First-principles data

| Formula | Symmetry | System | Theory | CQ(⁷⁵As) [MHz] | N↑ − N↓ in the atom's Voronoi cell [electrons] |
|---|---|---|---|---|---|
| zinc-blende GaAs | F-43m | interstitial Ir, charge +2, spin 1/2, about Cs symmetry, nucleus: As with 4 Ga at 2.45 to 2.46 Å, 6.16 Å from the atom with the most spin, mean of 2 alike | r2SCAN on HSE06 geometries | 12.8 | 0.018 |